Calculated properties

With r²SCAN, we obtain for MnY₂Si₂ in C2/m, #12 a normalized volume derivative of the magnetic moment, (V/M)(dM/dV) of 0.70 and an incompressibility K of 86.9 GPa.

With r²SCAN, we obtain for Zn₃NiTa₂ in P6₃/mmc, #194 a normalized volume derivative of the magnetic moment, (V/M)(dM/dV) of 3.22 and an incompressibility K of 181 GPa.

Calculations on HfZrCoIr in F-43m with r²SCAN yield a normalized volume derivative of the magnetic moment, (V/M)(dM/dV) of 1.05 and an incompressibility K of 177 GPa.

With r²SCAN, we obtain for MnCoGa2 in P4/mmm a normalized volume derivative of the magnetic moment, (V/M)(dM/dV) of 0.79 and an incompressibility K of 128 GPa.